Computed values

hydroxylated monoclinic HfO2(-111), with 2.3 terminal OH and 2.3 bridging OH per nm², surface O atom (bonded to 2 Hf, and to Sn of the adsorbate; 0.6 Å below the adsorbate-free surface's top heavy atom) beside the adsorbed product of the step O-H* + O-Sn(NMe2)3* → (O)2Sn(NMe2)2* + HNMe2 (earlier: Sn(NMe2)4 binds at O-H and loses NMe2 as HNMe2), coverage 0.76 per nm²; r2SCAN ΔSCF on r2SCAN+rVV10 geometries (remark: its lab check passed, but had no case like this; the product may have lower forms); core-level O 1s binding energy (from the vacuum level of the adsorbate-free surface, calibrated to one measured line): 535.57 eV; core-level O 1s binding-energy shift (relative to the substrate's own line): 0.37 eV; initial-state part of the O 1s shift (relative to the substrate's own line): 0.36 eV; final-state (screening) part of the O 1s shift (relative to the substrate's own line): 0.01 eV
Al adatom, Se side, on free-standing monolayer Janus 2H-MoSSe; rev-vdW-DF2 (remark: depends on the cell's size; not checked against measurements); binding energy of the free neutral atom to the sheet (positive if bound): 1.26 eV